{"compound": "NaLi₂Ca₆N₃Te₃", "space_group": "C2/m", "method": "PET-OMAD-S+D3(BJ) (machine-learned potential)", "bulk modulus [GPa]": 61}
{"compound": "NiAuBi₃", "space_group": "P2₁/m", "method": "GGA-PBEsol", "elastic Debye temperature [K]": 142.4}
{"compound": "Ti4TaAl5", "space_group": "P4/mmm", "system": "(110) surface, 4.0 Å film", "method": "r2SCAN+SOC", "remark": "doubtful: it includes the strain energy of another functional's geometry", "surface energy [J/m2]": 1.87}
{"compound": "Zr₂ZnAl", "space_group": "Amm2", "system": "(010) surface, 10.1 Å thick film", "method": "r2SCAN+rVV10+SOC", "density of states within about 0.2 eV of the Fermi level [states/eV per atom]": 1.025}
{"compound": "MgPb4S4Se", "space_group": "C2/m", "system": "(010) surface, 8.2 Å film", "method": "HSE", "calculated band gap [eV]": 2.19}
{"compound": "AlTiSiN", "space_group": "P63mc", "system": "(10-10) surface, 12.3 Å film", "method": "GGA-PBEsol", "remark": "doubtful: a label or description may not fit the structure that was computed", "work function [eV]": 3.97}
{"compound": "CaNi₂P₂O₈", "space_group": "R3̄", "system": "neutral Ca vacancy, supercell size: 52 atoms", "method": "GGA-PBEsol", "remark": "doubtful: the moment doesn't fit the electron count, so bands are partly filled on this k-mesh", "net spin moment of the cell [μB]": 2.252, "largest spin moment on one atom [μB]": 1.604}
{"compound": "YNi₄ZnSn₂", "space_group": "R3̄m", "system": "(112̄0) surface, 4.2 Å thick film", "method": "HSE", "calculated band gap [eV]": 0.00}
{"compound": "Pb3Sn2S4Se", "space_group": "Imm2", "method": "HSE", "calculated widest gap near the Fermi level [eV]": 0.271, "calculated gap between filled and empty levels [eV]": 0.271}
{"compound": "Mg₆MnGa₂", "space_group": "P6̄2m", "system": "(101̄0) surface, 13.9 Å thick film", "method": "GGA-PBEsol", "remark": "not the ground state", "work function [eV]": 3.87}
{"compound": "Cs₂CaCd₂S₄", "space_group": "C2/m", "method": "r²SCAN", "hole mass (harmonic mean over directions) [m_e]": 0.940}
{"compound": "Cu2SnTe3", "space_group": "Cm", "system": "Si substituting for Cu, 1 in 10", "method": "HSE", "substitution energy [eV]": 2.54}